DFT results

Crystal  System  Method  Remark  Result
gaseous Sc(SH)3  name: tris(sulfanyl)scandium  binary-encounter-Bethe (BEB) theory on Hartree-Fock orbitals with an ωB97M-V threshold  not checked against measurements; Hartree-Fock's electronic state may differ from DFT's  Maxwellian electron-impact ionization rate coefficient at T_e = 2 eV 6.2e-16 m³/s; Maxwellian electron-impact ionization rate coefficient at T_e = 3 eV 4.8e-15 m³/s; Maxwellian electron-impact ionization rate coefficient at T_e = 5 eV 2.8e-14 m³/s; Maxwellian electron-impact ionization rate coefficient at T_e = 10 eV 1.3e-13 m³/s
initially bare cubic TaN(100), after replacing 2.6 N per nm² by O  cell area 0.77 nm²  r²SCAN+rVV10  a rebuilt layer, which a real surface needn't reach; from a provisional projection; r2SCAN+rVV10's magnetism here may be an artefact; the starting surface has a lower form  average O–Ta ICOHP of added O bonded to 1 Ta -12.67 eV; mean O-Ta bond order (ICOBI) for added O bonded to 1 Ta 2.02